Computed values

- Li<sub>2</sub>SrGa<sub>2</sub> in I4/mmm, biaxial ε<sub>∥</sub> = +2%, (001) plane: PET-OMat-S (machine-learned potential) minimum optical phonon frequency ω<sub>min</sub> at the Γ point (imaginary modes negative) 72.47 cm^-1
- Al6N5Sb in P3m1: SevenNet-0 (machine-learned potential) minimum optical phonon frequency ω<sub>min</sub> at the Γ point (imaginary modes negative) 20.12 cm^-1